amorphous phase of In-Ga-Zn-O with 5:1:6 cation stoichiometry, O atom (bonded to 1 In, 1 Ga and 2 Zn; 3.08 Å from the defect) at an O vacancy holding one H (charge -1; as H on metal; the missing O was bonded to 1 In and 3 Zn; nearest metals Zn at 1.6 Å, Zn at 1.8 Å, In at 2.0 Å, Zn at 2.2 Å and Zn at 3.1 Å) by r2SCAN meta-GGA (remark: not checked against measurements; a learned potential made the glass; it may ionize in a larger cell; metals trap two of the electrons, and in HSE06 such forms are almost never as stable as charge +1; without the cell's charged background, about 0.2 eV higher per unit of positive charge; with the core hole its sign may differ) => initial-state chemical shift of the O 1s binding energy from its mean in the defect-free film -0.09 eV, change in the atom's initial-state O 1s binding energy on introducing the defect -0.29 eV